At the r²SCAN level, SrCu2SiAs [I4mm] shows an E_f of -0.52 eV atom⁻¹.
At the r2SCAN+rVV10 level, HgGaBSe4 [I-4, tetragonal] shows an E_f of -0.38 eV atom⁻¹.